Computed values

| compound | theory | remark | result |
|---|---|---|---|
| single Ru adatom at the triangular-microfacet B-type step edge of Ru(0001), Ag-substituted at every third edge site | transition-state theory on r2SCAN+rVV10 with PBEsol's prefactor | this method missed its lab check on barriers; the adatom is metastable, as it's lower once it enters or rearranges the surface; the program warned about an electronic state; functionals disagree on its spin; the slab's magnetism may be an artefact; the added element's arrangement is assumed; the prefactor is assumed, and may be tenfold off | step-down rate per path via exchange with a step-edge atom at 25 °C 150 s⁻¹; step-down rate per path via exchange with a step-edge atom at 100 °C 18000 s⁻¹; step-down rate per path via exchange with a step-edge atom at 250 °C 4.2e+06 s⁻¹; step-down rate per path via exchange with a step-edge atom at 400 °C 8.6e+07 s⁻¹ |
| single Rh adatom at an W-substituted B-type step of Rh(111), with every second edge atom replaced by W | transition-state theory on PBEsol | the same calculation in r2SCAN+rVV10 missed its lab check on barriers; the added element's arrangement is assumed; the prefactor is assumed, and may be tenfold off | step-down rate per path via exchange with a step-edge atom at 25 °C 6000 s⁻¹; step-down rate per path via exchange with a step-edge atom at 100 °C 320000 s⁻¹; step-down rate per path via exchange with a step-edge atom at 250 °C 3e+07 s⁻¹; step-down rate per path via exchange with a step-edge atom at 400 °C 3.8e+08 s⁻¹ |
| one adsorbed Cu atom at a step along the close-packed direction of Cu(100) with an alternating Cu–Ru edge | transition-state theory on PBEsol | the same calculation in r2SCAN+rVV10 missed its lab check on barriers; the added element's arrangement is assumed; the prefactor is assumed, and may be tenfold off | step-down rate per path via exchange with a step-edge atom at 25 °C 83000 s⁻¹; step-down rate per path via exchange with a step-edge atom at 100 °C 2.9e+06 s⁻¹; step-down rate per path via exchange with a step-edge atom at 250 °C 1.6e+08 s⁻¹; step-down rate per path via exchange with a step-edge atom at 400 °C 1.5e+09 s⁻¹ |
| single Ir adatom at a type-A step edge (square microfacet) of Co(0001) | transition-state theory on RPBE | the same calculation in r2SCAN+rVV10 missed its lab check on barriers; the prefactor is assumed, and may be tenfold off; only a scale, as the barrier is under 3 kT | step-down rate per path via exchange with a step-edge atom at 400 °C 1.6e+11 s⁻¹ |